According to LAK on r²SCAN geometries, a Ga atom (with a share of the trapped electrons; neighbours O at 1.90, 1.92 and 1.93 Å; nearest metal Ga at 2.54 Å; 1.48 Å from the defect) at an O vacancy (charge 0; the missing O was bonded to 2 Ga and 1 Zn; nearest metals Ga at 1.5 Å, Ga at 1.7 Å, Zn at 2.0 Å, Zn at 3.5 Å and Ga at 3.6 Å) in a-In–Ga–Zn–O with cation ratio In:Ga:Zn = 1:1:2 (remark: such values missed their lab check; a learned potential made the glass) has a ⁷¹Ga quadrupolar coupling constant C_Q of -22.9 MHz and a quadrupolar asymmetry of 0.37.
According to DD-PBE0 on HSE06 geometries, La$_\text{Hf}$–Sn$_\text{Hf}$ in monoclinic hafnium(IV) oxide (charge 0, spin 1/2, about C1 symmetry, nucleus: O with 1 O at 2.14 Å and 3 Hf at 2.16 to 2.18 Å, with the most spin) has an isotropic ¹⁷O HFCC of -61.3 MHz, a ¹⁷O anisotropic HFCC A$_{aniso}$ (A∥ = A$_{iso}$ + 2A_aniso) of -93.1 MHz, a ¹⁷O nuclear quadrupole coupling e²Qq/h of -8.87 MHz and a site spin magnetisation (Voronoi-cell integration) of 0.573 electrons.
According to optB88-vdW//rev-vdW-DF2, HCOOH* → COOH* + H* on Ir(111) with 1.9 hfac ligands per nm² preadsorbed (1.61 nm² cell, hfac: hexafluoroacetylacetonate) (remark: the same calculation in rev-vdW-DF2 missed its lab check on clean surfaces' barriers) has an activation energy (E$_a$) relative to the adsorbed reactant state of 0.78 eV and a reverse barrier height, E$_b$,rev, from products at infinite separation on the surface of 1.19 eV.
At the rev-vdW-DF2 level, the reaction 2 NiCp(NO)(g) + 15/2 Al(CH3)2Cl(g) → Ni2Al3(s) + 2 AlCp(g) + 5/2 AlCl3(g) + 2 CO(g) + 3 H2(g) + N2(g) + 13 CH3(g) (remark: this method missed its lab check, putting depositions too far uphill) shows an electronic energy change of the reaction, ΔE of 22.51 eV, a Gibbs free energy of reaction at 200 °C and 1 bar partial pressure of each gas of 12.41 eV, a Gibbs free energy of reaction at 300 °C and 1 bar partial pressure of each gas of 10.69 eV and a Gibbs free energy of reaction at 400 °C and 1 bar partial pressure of each gas of 8.97 eV.
According to RPBE//rev-vdW-DF2, the reaction Rh(C2H4)2(acac)* + O* → Rh(CH3C(O)CHC(CH2)O)(C2H4)2* + OH* on Rh(211) precovered with 7.9 O per nm² (1.78 nm² cell, acac: acetylacetonate) (remark: the barrier may be too high, as the path starts above the reactants' lowest state; it binds differently on the clean surface; the clean surface's cell may differ in width) has a ΔE$_a$,app (covered − clean), with gas-phase reference states of 3.29 eV.
According to r2SCAN meta-GGA, Zr$_\text{i}$ in baddeleyite (zirconium(IV) oxide) (μ$_{tot}$(q = +4) = 0 μB, μ$_{tot}$(q = +3) = 1 μB) (remark: from an extrapolated curve; such barriers missed their lab check, and real ones can be far lower) has a classical electron capture barrier at charge +4 from the configuration coordinate diagram of 0.52 eV.
According to r2SCAN meta-GGA, N replacing O near the interface of an amorphous Al$_2$O$_3$ layer on amorphous InGaZn$_4$O$_7$ (site with 2 Al and 1 Zn neighbors in amorphous Al$_2$O$_3$, 0.8 Å away from interface 1) (remark: one site in one model; shallow levels aren't counted) has an only stable charge state within the gap of amorphous InGaZn$_4$O$_7$ of 0.00 e.
According to HSE06 ΔSCF on r²SCAN geometries, Ca$_\text{Al}$–V$_\text{Al}$ in corundum (aluminum(III) oxide) (charge -2, atom: O with 1 O at 1.49 Å, 2 Al at 1.87 to 1.93 Å and 1 Ca at 2.16 Å, 1.8 Å from the defect) (remark: such values missed their lab check) has an O 1s binding energy shift with respect to the pristine bulk of 1.68 eV.